When Ca3Cr2Se6O18 (R-3c) is calculated with r²SCAN+U, the electron eff. mass (ab plane) is 7.3 m_0 and the me* along c is 8.4 m_0. We ran r²SCAN+rVV10 on LaHI2 (R3m) and found that its electron eff. mass (ab plane) is 1.8 m_0 and its me* along c is 2.5 m_0. When C14H14F3NO2 (P-1) is calculated with r²SCAN+rVV10, the conduction-band effective mass at 8° to the b direction is 5.0 m_0, the me* (8° from a*) is 7.1 m_0 and the electron mass 5° off the c-axis is 24 m_0. We ran r2SCAN on FrLi2H3 (Cmcm) and found that its electron effective mass along b is 0.41 m_0, its me* along c is 0.45 m_0 and its electron m* (∥ a) is 0.51 m_0. When SiPN3 (Cc) is calculated with r2SCAN, the effective electron mass m*e (∥ [101]) is 0.24 m_0, the electron effective mass along b is 2.7 m_0 and the me* (28° from [100]) is 2.7 m_0. When BaSb2S4 (Cmcm) is calculated with r²SCAN+rVV10, the electron m* (∥ a) is 0.19 m_0, the electron effective mass along b is 0.28 m_0 and the me* along c is 1.4 m_0. We ran r2SCAN on RbK2RuO4 (I-4) and found that its electron eff. mass (ab plane) is 4.3 m_0. We ran r²SCAN+rVV10 on AcMgGeI (R-3m) and found that its electron eff. mass (ab plane) is 0.51 m_0 and its me* along c is 0.84 m_0. We ran r²SCAN+rVV10 on NH4TiOF3 (Pma2) and found that its me* along c is 1.3 m_0 and its electron m* (∥ a) is 1.4 m_0. When cesium barium fluoride (CsBaF3) (C2/c) is calculated with r2SCAN, the effective electron mass m*e (∥ [10−1]) is 0.47 m_0, the electron effective mass along b is 0.51 m_0 and the effective electron mass m*e (∥ [101]) is 0.57 m_0. When AlRbSiO4 (Pna21) is calculated with r2SCAN, the electron effective mass along b is 0.46 m_0, the me* along c is 0.47 m_0 and the electron m* (∥ a) is 0.48 m_0. When barium manganese zirconium telluride (Ba2MnZrTe5) (Cmc21) is calculated with r²SCAN+rVV10, the electron m* (∥ a) is 0.21 m_0, the me* along c is 1.2 m_0 and the electron effective mass along b is 6.2 m_0.